Calculated properties

| Formula | Symmetry | System | Functional | Remark | Result |
|---|---|---|---|---|---|
| β-Ga2O3 | - | Be_Ga–V_O, charge state -1, O site with 3 Ga neighbours at 1.84–1.94 Å and Ga site with 6 O neighbours at 1.94–2.07 Å | DFT-r2SCAN | the vacancy's electrons may be shared out unevenly | O Bader charge averaged over 2 atoms located 1.9 Å from the center of the defect -1.44 e; O Bader charge averaged over 2 atoms located 2.5 Å from the center of the defect -1.30 e; Ga Bader charge averaged over 2 atoms located 2.5 Å from the center of the defect 1.31 e; Bader atomic charge at a single O site (distance to defect centre: 2.7 Å) -1.44 e; O Bader charge averaged over 2 atoms located 3.1 Å from the center of the defect -1.29 e; Bader atomic charge at a single O site (distance to defect centre: 3.3 Å) -1.31 e |
| m-HfO2 | - | Mg_Hf–Zr_Hf, charge state -2 | DFT-r2SCAN | - | Bader atomic charge at a single O site (distance to defect centre: 3.0 Å) -1.30 e; Bader atomic charge at a single O site (distance to defect centre: 3.1 Å) -1.35 e; Bader atomic charge at a single O site (distance to defect centre: 3.3 Å) -1.38 e; Bader atomic charge at a single O site (distance to defect centre: 3.7 Å) -1.37 e; Bader atomic charge at a single O site (distance to defect centre: 3.8 Å) -1.36 e; O Bader charge averaged over 2 atoms located 4.1 Å from the center of the defect -1.36 e |
| alpha-Al2O3 | R-3c | Ge on Al's site next to Ge on Al's site, charge 0, atom: O with 2 Al at 1.83 to 1.87 Å and 1 Ge at 1.91 Å, 1.9 Å from the defect | DFT-r2SCAN | - | ground-state Bader charge of O -1.52 e; defect-induced change in the Bader charge on oxygen 0.16 e |
| α-cristobalite SiO2(101) surface with 4.9 single silanol groups per nm² | - | surface O atom (bonded to Si, and to Mo of the adsorbate; 0.2 Å below the adsorbate-free surface's top heavy atom) beside the adsorbed product of the step O-Mo(NtBu)2(NMe2)* + H2O → O-Mo(NtBu)(NHtBu)(NMe2)(OH)* (earlier: Mo(NtBu)2(NMe2)2 binds at O-H and loses NMe2 as HNMe2), surface coverage 0.61 nm⁻² | r²SCAN on r²SCAN+rVV10 geometries | the product may have lower forms | ground-state Bader charge of O -1.43 e; Bader charge on core-ionised O, counting the hole's positive charge -0.85 e |